Computed values

tetragonal ZnFr2F4 (I4/mmm) by HSE => formation energy from the elements -2.62 eV/atom
tetragonal Zn2Be2STe3 (P-4m2) by PBEsol+D3 => atomic volume 22.1 A^3/atom
Mg3Pt2Au (P4/mmm), +1.5% biaxial strain in the (110) plane by PET-OMAD-S (machine-learned potential) (remark: without LO-TO splitting) => highest optical phonon frequency at Γ 301 cm-1
monoclinic Cd2Pb2SSe3 (Pm) by r²SCAN => calculated smallest direct gap 0.836 eV
trigonal ordered Sn0.25Ge0.625Si0.125 (P3m1), +3% uniaxial strain along [0001] by r²SCAN => lattice constant a 4.136 Å, unit cell dimension c 14.04 Å, ρ 5.020 g/cm^3, avg. NN distance rNN 2.516 Å, d_min(Sn–first shell) 2.577 Å, longest Sn–neighbour distance in the first coordination sphere 2.725 Å
Sc2AsTe (P63/mmc) by MN15-L => DOS within ~0.2 eV of EF 0.483 states/eV per atom
NaCrTiS4 (Cm), at 2.5 GPa by HISS => magnetic moment per atom 0.43 μ_B/atom
tetragonal ZrY2C3 (I4/mmm) by GGA-PBEsol => lowest zone-centre optic mode frequency (negative when imaginary) 141.1 cm-1
tetragonal WV2 (I4/mmm) by HISS => calculated Eg 0.00 eV
tetragonal Cu3YP (I4mm) by r²SCAN => lowest zone-centre optic mode frequency (negative when imaginary) 118.7 cm-1
tetragonal Ga2Ti6C (P4/mmm), -1% uniaxial strain along [001] by PET-MAD-S 1.6 (machine-learned potential) (remark: without LO-TO splitting) => highest optical phonon frequency at Γ 705 cm-1
orthorhombic PtRh2Mo (Cmmm) by GAM => DOS within ~0.4 eV of EF 1.310 states/eV per atom